* a-InGaZnO4 (cooling rate 3 K/ps), Ga atom (bonded to 5 O; 3.24 Å from the defect) at interstitial H (charge -1; as a hydroxyl; nearest metals Ga at 2.4 Å, Ga at 2.4 Å, Zn at 2.5 Å, In at 3.1 Å and In at 3.2 Å): DFT (r2SCAN) (remark: such values missed their lab check; a learned potential made the glass; metals trap two of the electrons, and in HSE06 such forms are almost never as stable as charge +1; includes a lasting rearrangement of the glass) gallium-71 quadrupolar coupling C_Q 20.1 MHz, ηQ 0.82
* gaseous SF2Br⁻, anion of: bromodifluorosulfur: ωB97M-V//ωB97X-D3(BJ) ground-state spin multiplicity (2S + 1) 1
* clean Mo(110) single-crystal surface, ordered monolayer of the thiol C11H22S (R-SH → RS* + ½ H2, R = undec-10-enyl): BEEF-vdW on rev-vdW-DF2 geometries (remark: this kind of calculation missed its lab check) molecular areal density of lowest energy per molecule (candidates 3.58, 4.09 and 4.77) 3.58 molecules/nm²
* hydroxylated (101) surface of α-cristobalite SiO2, 4.9 OH nm⁻², all single silanols, reaction O-HfCl3* + glycol → O-HfCl2(OCH2CH2OH)* + HCl (co-reactant's ligand exchange; following O-H* + HfCl4 → O-HfCl3* + HCl; the grafted Hf is bonded to one O and one OH of the surface), 1.63 nm² surface cell: HSE06-D3(BJ)//r²SCAN+rVV10 (remark: r2SCAN+rVV10 missed its lab check on barriers; a lower path may exist) Ea from the adsorbed state 0.82 eV, TS energy vs. separated reactants -0.67 eV, energy barrier of the reverse surface reaction, from adsorbed products 0.11 eV, overall activation energy, largest rise from any state to a later one, with desorption included 1.17 eV
* gaseous WCl5(NHMe2), name: pentachloro(dimethylamine)tungsten: ωB97M-V//ωB97X-D3(BJ) cation relaxation energy (E_relaxed − E_neutral geometry) -0.21 eV, anion relaxation energy (E_relaxed − E_neutral geometry) -0.27 eV
* CoAl intermetallic (Pm-3m, cubic), freestanding 0.4-nm-thick (110)-oriented thin film, 2 monolayers, 300 K, transport along [1-10]: r²SCAN on rescaled PBEsol geometries (remark: not checked against measurements; functionals differ widely on its moments) ballistic conductance per unit width at E − EF = -0.2 eV 5.26 G₀/nm, ballistic conductance per unit width at E − EF = -0.1 eV 5.17 G₀/nm, ballistic conductance per unit width at E − EF = +0.1 eV 5.53 G₀/nm, ballistic conductance per unit width at E − EF = +0.2 eV 5.86 G₀/nm
* HfF4 (100) with one HfF4 unit added, reaction Hf* + 4 F* + H(Me2amd)(g) → HfF3(Me2amd)(g) + HF(g) (Me2amd = N,N'-dimethylacetamidinate) at the added Hf atom (originally bonded to 6 F), 1.52 nm² surface cell: r²SCAN+rVV10 (remark: this method missed its lab check on which materials etch) energy of the overall reaction per atom removed 2.31 eV
* amorphous InZnO_x (In/Zn = 1/5), O atom (bonded to 4 Zn; 2.98 Å from the defect) at interstitial H (charge -1; as H on metal; nearest metals Zn at 1.7 Å, Zn at 1.9 Å, Zn at 2.3 Å, Zn at 2.6 Å and Zn at 3.1 Å): DFT (r2SCAN) (remark: such values missed their lab check; a learned potential made the glass; usually not the lowest form at this charge) ¹⁷O quadrupole coupling constant (C_Q) 2.60 MHz, ηQ 0.65
* 3C-SiC (space group F-43m) with 1.56% of the Si atoms replaced by Al (7.6×10²⁰ cm⁻³), periodic dopants in charge state q = 0, undoped lattice parameters from r2SCAN, w/o SOC: LAK on r²SCAN geometries (remark: not checked against measurements) EV − EF 0.089 eV, CBM position above EF 2.188 eV
* SiC (P63mc, hexagonal), (4,1) stacking fault on (0001), 4H polytype, stacking in Zhdanov notation, counted towards the silicon face: HSE06 on r²SCAN geometries electron potential-energy step across the fault, towards the cation face -0.068 eV
* gas-phase reaction Al(Me-amd)Cl2 → Al(CH3)Cl2 + CH3NCNCH3, Me-amd: N,N'-dimethylacetamidinate: ωB97M-V//PBE0-D3(BJ) in PySCF (remark: not checked against measurements) molar reaction enthalpy at 298 K 283.4 kJ mol⁻¹
* clean CoSi2(111) with the surface stacking sequence Si/Co/Si, N atom (bonded to 3 Si, and to Si of the surface) of intact adsorbed trisilylamine, at a coverage of 0.91/nm²: r²SCAN on r²SCAN+rVV10 geometries (remark: at best metastable, as a reacted form is lower) Bader charge on N in the ground state -2.34 e, q_Bader(N) with the core hole (hole charge included) -1.82 e, ΔN_Bader of the adsorbate (core-hole state minus ground state, overestimates charge transfer) 0.47
* Ge, interstitial Zn atom, most stable configuration of each charge state: DFT (r2SCAN) defect relaxation volume in charge state +2 at EF = E_VBM 17.4 Å³, relaxation volume (charge state +2, electron reservoir at the CBM) 32.3 Å³, slope of defect formation energy vs. (001) biaxial tensile strain, charge state +2, Fermi level at VBM -101 meV/%, strain coefficient of the formation energy for uniaxial stress along [110], tension positive, charge state q = +2, EF = VBM -50 meV/%
* gas-phase dissociation BMe(NH2) → BMe + NH2: PBE0-D3(BJ)//ωB97X-D3(BJ) (remark: not checked against measurements) bond dissociation energy at 0 K 4.82 eV
* amorphous In-Ga-Zn oxide (In:Ga:Zn = 4:2:3), In atom (bonded to 6 O; 2.60 Å from the defect) at interstitial H (charge -1; as a hydroxyl; nearest metals Zn at 2.4 Å, In at 2.6 Å, In at 2.6 Å, In at 3.0 Å and In at 3.0 Å): HSE06 on r²SCAN geometries (remark: such values missed their lab check, which had only other elements; a learned potential made the glass; it may ionize in a larger cell; metals trap two of the electrons, and in HSE06 such forms are almost never as stable as charge +1; includes a lasting rearrangement of the glass) C_Q(¹¹⁵In) 259 MHz
* the third transition state in the aqueous cleavage of the Si-N bond of SiF3-NHSiH3 (a cluster model of silicon nitride) by HF with acetic acid, 3 further explicit waters, etchant at 1 mol/L, its parts already together, associative path; at this point: Si-O forms: B3LYP-D4/C-PCM Si–N(leaving group) distance 1.919 Å, imag. freq. (abs. value) 37 cm⁻¹, Si-O distance (forming bond) 3.350 Å, attack angle relative to the bond to the leaving group 83 degrees